Simulation summary

| crystal | symmetry | case | measured | theory | remark | result |
|---|---|---|---|---|---|---|
| ZnSnO3 | C2/m, no. 12 | In incorporated on the Sn sublattice (InSn), substituted fraction x = 1/6 | - | MACE-MPA-0 (machine-learned potential) | - | ΔE_sub 1.1 eV |
| AlGa3P2As2 | Pm | - | - | PET-OMAD-S (machine-learned potential) | - | E_form -0.4 eV atom⁻¹ |
| SnGe2Sb6Te12 | - | 2D sheet | - | PW91 | - | E_vac − E_VBM 5.0 eV |
| ScGe2NbO8 | I-4m2 | - | - | DFT (PBEsol) | - | effective mass of electrons 1.57 m_e |
| spinel CdAl2O4 | Fd-3m | neutral Al vacancy, 28-atom cell | - | DFT-LDA | - | net magnetic moment of the simulation cell (spin only) 3 μB; largest local magnetic moment (spin contribution) 0.263 μB |
| ordered Ta0.5Nb1.5VC3 | C2/m, no. 12 | - | - | DFT (PBE) | - | volume 11 A^3/atom |
| ordered In0.6Al0.4As0.8P0.2 | P1, no. 1 | - | - | DFT-LDA | - | harmonic mean of the directional hole effective masses 0.091 m_e |
| VCoNiSi3 | R3m | neutral Si-on-Co antisite (next to 7 Si and 1 V), 36-atom cell | - | r2SCAN meta-GGA | - | mean outward relaxation of the nearest neighbours around the defect 0.127 Å; largest displacement of a host atom 0.191 Å |
| InGa5Al4Sb10 | Pm | - | - | DFT (PBEsol) | - | avg. distance from Ga to its 4 NNs 2.658 Å; avg. distance from In to its 4 NNs 2.772 Å |
| (11-20)-oriented PtSeTe surface | P3m1, no. 156 | 5.9 Å thick film | - | rev-vdW-DF2 | - | electronic density of states near the Fermi level (within about 0.2 eV) 0.346 states/eV per atom |
| Ag | - | (11-20) film, about 7 Å thick | - | DFT (PBEsol) | - | calculated E_gap 0.0 eV |
| (010)-oriented Hf2TiC3 surface | Cmmm, no. 65 | 6.8 Å thick film | - | r²SCAN+rVV10 | doubtful: it includes the strain energy of another functional's geometry | E_surf 2.2 J m-2 |
| (11-20)-oriented CdInAlO4 surface | R3m, no. 160 | 6.7 Å thick film | - | WC | doubtful: it includes the strain energy of another functional's geometry | E_surf 1.0 J m-2 |
| Ge2BiSbTe5 | R3m, no. 160 | Sc incorporated on the Bi sublattice (ScBi), substituted fraction x = 1/4 | - | rVV10 | - | ΔE_sub -2.2 eV |
| MnPSe3 | C2/m, no. 12 | 2D sheet, 1-layer slab | - | rev-vdW-DF2 | - | nearest-neighbor distance averaged over all atoms 2.322 Å; thickness t measured between outermost atomic centres 3.367 Å; cell length a 6.302 Å |
| ordered Zn0.5Cd0.5Se | P-4m2, no. 115 | - | - | PBE+D3(BJ) | - | maximum zone-centre vibrational frequency of the computational cell 223.6 cm⁻¹; CdSe–ZnSe mixing energy (F-43m endmembers as reference) 6.852 meV per atom |
| (010)-oriented IrMoO5 surface | Amm2, no. 38 | 9.9 Å thick film | - | r2SCAN meta-GGA | doubtful: it includes the strain energy of another functional's geometry | E_surf 0.9 J m-2 |
| SnCd2Se2Te | P-3m1, no. 164 | - | - | DFT (PBEsol) | - | calculated E_gap 0.0 eV |
| (110)-oriented Sr2InPO6 surface | Fm-3m, no. 225 | 10.9 Å thick film | - | HSE06@PBE | - | calculated E_gap 1.8 eV |
| (11-20)-oriented ordered In0.5Al0.5N surface | P3m1, no. 156 | 9.8 Å thick film | - | TPSS | doubtful: it includes the strain energy of another functional's geometry | E_surf 1.3 J m-2 |
| ordered Sn0.5Ge0.5Se1.5S0.5 | - | 2D sheet | - | HSE03 | - | electron affinity χ 5.5 eV |
| Zr4WC5 | R-3m, no. 166 | neutral C vacancy (VC) (site 2 of 3), 30 atoms per supercell, pure elements as reference | - | PET-OMat-S (machine-learned potential) | - | E_form 1.1 eV |
| (010)-oriented ordered W0.5Mo0.5GeSi surface | Cm, no. 8 | 6.6 Å thick film | - | PET-OMat-S (machine-learned potential) | - | E_surf 2.2 J m-2 |
| BaCaPd4As4 | I4/mmm | - | - | MACE-MPA-0 (machine-learned potential) | - | transverse sound velocity v_t of the polycrystalline aggregate 1.854 km s⁻¹; Debye temperature (elastic) 223.8 K |
| CaTiO3 | R-3, no. 148 | - | - | DFT (PBEsol) | doubtful | effective mass of electrons 2.66 m_e |
| IrO2 | P42/mnm | - | formation enthalpy -240.2 kJ/mol | DFT (PBE) | - | E_form -0.8 eV atom⁻¹ |
| MgSnAs2 | R3m | - | - | SevenNet-l3i5 (machine-learned potential) | - | min. optical phonon freq. at Γ (imag. as negative) 50.55 cm⁻¹ |
| (11-20)-oriented AgCu surface | R-3m, no. 166 | 9.6 Å thick film | - | DFT (PBEsol) | - | electronic density of states near the Fermi level (within about 0.2 eV) 0.299 states/eV per atom |
| (110)-oriented Nb2SiC surface | P4/mmm, no. 123 | 9.7 Å thick film | - | DFT (PBE) | - | nearest-neighbor distance averaged over all atoms 2.286 Å; distance between the top and bottom atomic planes of the slab 8.550 Å; smallest interatomic separation 2.069 Å |
| CaBiS2F | P4/nmm, no. 129 | 2D sheet, 2L | - | HSE03 | - | calculated E_g (direct) 0.805 eV |
| WMo2S3Se3 | Cm, no. 8 | 2D sheet, 2L | - | r²SCAN+D3(BJ) | - | harmonic mean of the directional hole effective masses 1.180 m_e |
| W4Sn3MoS16 | P-6m2 | - | - | PBE+D3(BJ) | - | E_form -0.6 eV atom⁻¹ |